{"compound": "Ti4In", "space_group": "Immm", "method": "PET-MAD-S 1.6 (machine-learned potential)", "ΔHf [eV atom⁻¹]": -0.12}
{"compound": "Sc4RuCo", "space_group": "I422", "method": "N12", "remark": "doubtful: it includes the strain energy of another functional's geometry", "ΔHf [eV atom⁻¹]": -0.31}
{"compound": "Ti6CuTeSe", "space_group": "P-6", "method": "SevenNet-0 (machine-learned potential)", "ΔHf [eV atom⁻¹]": -0.48}
{"compound": "Zr2Ir3Ni3", "space_group": "Pmmm", "method": "SevenNet-0 (machine-learned potential)", "ΔHf [eV atom⁻¹]": -0.51}
{"compound": "Cs2PbO2", "space_group": "P-1", "method": "r2SCAN meta-GGA", "ΔHf [eV atom⁻¹]": -1.38}
{"compound": "1T-hafnium(IV) selenide", "system": "sheet, layer number N = 1", "method": "PET-MAD-S 1.6+D3(BJ) (machine-learned potential)", "ΔHf [eV atom⁻¹]": -1.46}
{"compound": "BaCuCoF6", "space_group": "C2", "method": "GGA-PBEsol", "ΔHf [eV atom⁻¹]": -2.34}
{"compound": "CaAs2", "space_group": "Pnma", "method": "GGA-PBEsol", "ΔHf [eV atom⁻¹]": -0.76}
{"compound": "TiV3N4", "space_group": "Pm-3m", "method": "SCAN", "ΔHf [eV atom⁻¹]": -1.38}
{"compound": "Mg4LaIr2", "space_group": "P4_2/mnm", "method": "r2SCAN meta-GGA", "ΔHf [eV atom⁻¹]": -0.46}
{"compound": "Ti2NbIn", "space_group": "P4/mmm", "method": "r2SCAN meta-GGA", "ΔHf [eV atom⁻¹]": -0.21}
{"compound": "Th2NAsO", "space_group": "P2/m", "method": "r2SCAN meta-GGA", "ΔHf [eV atom⁻¹]": -2.59}
{"compound": "elpasolite K2NaCrF6", "method": "GGA-PBEsol", "ΔHf [eV atom⁻¹]": -2.82}
{"compound": "Nb2Mn3Al", "space_group": "P6_3/mmc", "method": "optB88-vdW", "remark": "doubtful: it includes the strain energy of another functional's geometry", "ΔHf [eV atom⁻¹]": -0.21}
{"compound": "LaPt4CuGa2", "space_group": "R-3m", "method": "MACE-MPA-0 (machine-learned potential)", "ΔHf [eV atom⁻¹]": -0.73}
{"compound": "Mg6Tl3InGa6", "space_group": "C2", "method": "MACE-MPA-0 (machine-learned potential)", "ΔHf [eV atom⁻¹]": -0.05}
{"compound": "W5Si3-type pentavanadium trisilicide", "method": "HSE06 hybrid DFT", "remark": "doubtful: it includes the strain energy of another functional's geometry", "ΔHf [eV atom⁻¹]": -0.68, "experiment": "formation enthalpy = -395 kJ/mol, or -0.512 eV/atom"}
{"compound": "Ta2W4Ga5B3", "space_group": "C2", "method": "r2SCAN meta-GGA", "ΔHf [eV atom⁻¹]": 0.17}
{"compound": "La4GeSb", "space_group": "P21/m", "method": "HSE06 hybrid DFT", "remark": "doubtful: it includes the strain energy of another functional's geometry", "ΔHf [eV atom⁻¹]": -0.85}
{"compound": "Mg4Hg6Te3S5Se2", "space_group": "C2", "method": "HSE06 hybrid DFT", "ΔHf [eV atom⁻¹]": -0.66}
{"compound": "FeCo3Ni2", "space_group": "P-1", "method": "HSE06 hybrid DFT", "remark": "doubtful: it includes the strain energy of another functional's geometry", "ΔHf [eV atom⁻¹]": -0.16}
{"compound": "BaCaO20", "space_group": "I4/mmm", "method": "rev-vdW-DF2", "ΔHf [eV atom⁻¹]": -0.47}
{"compound": "InGa3Se4", "space_group": "Pm-3m", "method": "optB88-vdW", "ΔHf [eV atom⁻¹]": -0.45}
{"compound": "HfZrSn2Se8", "system": "sheet", "method": "r2SCAN meta-GGA", "ΔHf [eV atom⁻¹]": -0.92}
{"compound": "ZrTiPt2Se6Te2", "space_group": "Cm", "method": "r2SCAN+D3(BJ)", "ΔHf [eV atom⁻¹]": -0.90}
{"compound": "ordered WS0.75Te1.25", "space_group": "Cm", "method": "r2SCAN+rVV10", "ΔHf [eV atom⁻¹]": -0.38}
{"compound": "Co6Pd", "space_group": "P-3m1", "method": "r2SCAN meta-GGA", "remark": "doubtful: it includes the strain energy of another functional's geometry", "ΔHf [eV atom⁻¹]": 0.05}
{"compound": "CaZrIr2Al", "space_group": "I-4m2", "method": "HSE06 hybrid DFT", "remark": "doubtful: it includes the strain energy of another functional's geometry", "ΔHf [eV atom⁻¹]": -0.81}
{"compound": "Li4Al2Ga2Te5Se3", "space_group": "P1", "method": "GGA-PBEsol", "ΔHf [eV atom⁻¹]": -0.75}
{"compound": "Mg3Y4Co2", "space_group": "P2/m", "method": "HSE06 hybrid DFT", "ΔHf [eV atom⁻¹]": -0.04}
{"compound": "ZnHg4SeTe4", "space_group": "P1", "method": "r2SCAN meta-GGA", "ΔHf [eV atom⁻¹]": -0.28}
{"compound": "CuMn2Sn2", "space_group": "Pmma", "method": "GGA-PBEsol", "ΔHf [eV atom⁻¹]": 0.02}